Computed values

Crystal  Space group  System  Method  Average DOS within approximately ±0.2 eV of the Fermi level [states/eV per atom]
Co₃MoSi₅ (112̄0) surface  P3m1  5.7 Å film  HISS  0.344